Calculated properties

HSE06 gives an O monovacancy (VO) in zircon-type ZrSiO4 (charge +1, spin 1/2, about Cs symmetry, nucleus: O with 1 Si at 1.61 Å and 2 Zr at 2.15 to 2.30 Å, 1.61 Å from the atom with the most spin, mean of 2 alike) (remark: this charge is never the stable one) a ¹⁷O isotropic hyperfine coupling constant of -29.3 MHz, an axial component of the ¹⁷O hyperfine tensor, (A∥ − A_iso)/2 of -9.06 MHz, a ¹⁷O C_Q of -3.08 MHz, an asymmetry parameter η of 0.68, a local spin population from Voronoi analysis of 0.053 electrons and a s-orbital spin population in the atom's PAW sphere of 0.004 electrons. r²SCAN+rVV10 gives MoCl5 on mono-F-terminated Si(100)-(2×1), both dimer atoms carrying one F each (adsorbed without dissociation, 0.85/nm²) (remark: at best metastable, as a reacted form is lower in r2SCAN+rVV10) a surface preparation energy (distortion to the adsorption geometry) of 0.20 eV, a deformation energy of the adsorbate of 0.20 eV, an adsorbate-surface interaction energy relative to the deformed fragments of -1.09 eV, a change in nonlocal dispersion energy on adsorption of -0.54 eV, a change in zero-point energy upon adsorption of 0.03 eV and an ω_max of the adsorbate (harmonic) of 458 cm^-1. r²SCAN gives cleavage through a sheet of F on N sites in the (10-10) plane of TaN (P-6m2) (WC-type structure, 2.95 F per nm² or 1 per 4 primitive cells of the plane, neutral cell, cut between atomic planes 1.70 Å apart, with N outermost on one side and Ta on the other) (remark: not checked against measurements; r2SCAN probably overstates the clean faces' magnetism) a rigid ΔW_sep per F atom (doped minus pure crystal) of -5.67 eV, a theoretical cohesive strength for rigid-block separation of 45.8 GPa and a relative shift of the maximum traction from the pure-crystal value of -27.1 %. rev-vdW-DF2 predicts that an ordered monolayer of C6H6O (R-OH → RO* + ½ H2, R = phenyl) on bare Au(111) (3.43 molecules per nm², 1 per cell) (remark: this kind of calculation missed its lab check; such changes were mostly too negative; without the herringbone reconstruction) has a work-function modification Δϕ due to the coating of -0.50 eV. r²SCAN gives an added O atom (bonded to 5 Ti at 2.09 to 2.33 Å; in the electrode's outer plane) at O on N's site (in the electrode's outer plane) in a stack of monoclinic ZrO2(010) between TiN(001) electrodes (remark: one small model of the interface; the stack has a lower, rebuilt form; the stack's own moments are left out) a Bader charge on O in the ground state of -1.41 e. transition-state theory on rev-vdW-DF2 with r²SCAN+rVV10's prefactor gives a single Hf adatom on monolayer h-BN (remark: the same calculation in r2SCAN+rVV10 missed its lab check on barriers) a hop frequency per pathway in the easiest direction at 25 °C of 3.4e+10 s⁻¹ and a hop frequency per pathway in the easiest direction at 100 °C of 7.9e+10 s⁻¹. r²SCAN ΔSCF gives a defect pair of a F interstitial defect and Bi on a lattice site (F_i–Bi_Ge) in Ge (at the measured lattice, charge 0, atom: Ge with 1 F at 1.94 Å, 3 Ge at 2.45 Å and 1 Bi at 2.80 Å, 1.9 Å from the defect) (remark: such values missed their lab check; one k-point can split like atoms by about 0.3 eV) a Ge 2p core-electron binding energy shift (ΔCEBE) relative to the pristine lattice of 0.23 eV, an initial-state Ge 2p binding-energy shift with respect to the pristine crystal of 0.10 eV and a core-hole screening component of the germanium 2p XPS chemical shift vs. the defect-free crystal of 0.13 eV. rev-vdW-DF2 gives the reaction Ti(N(CH3)2)4* → Ti(CH3NCH2)(N(CH3)2)3* + H* on Si-terminated C54-TiSi2(111) precovered with 5.5 I per nm² (surface cell area 1.82 nm²) (remark: the barrier may be too high, as the path starts above the reactants' lowest state) a C-H bond length in the transition state (breaking bond) of 1.59 Å, an abs(ν_imag) at the TS, rigid slab of 868 cm^-1, a q_Bader(ads) at the TS of 0.22 e and a ΔZPE‡ (forward) of -0.12 eV.